Calculated properties

We ran r2SCAN on HSE06 geometries on Al on Ge's site next to a vacancy of O in rutile GeO2 (P42/mnm) (charge 0, spin 1/2, about C2v symmetry, nucleus: Ge with 6 O at 1.87 to 1.91 Å, 3.42 Å from the atom with the most spin, mean of 4 alike) (remark: this charge is never the stable one) and found that its quadrupole coupling eQVzz/h of ⁷³Ge is 14.9 MHz and its net spin on the atom (in its Voronoi cell) is 0.005 electrons.